monoclinic Pt3NiGe2Si2 in Pm, -1.2% uniaxial deformation along [001]; PBEsol; distance from silicon to the furthest atom in its first coordination sphere 2.838 Å; average transverse strain 0.411 %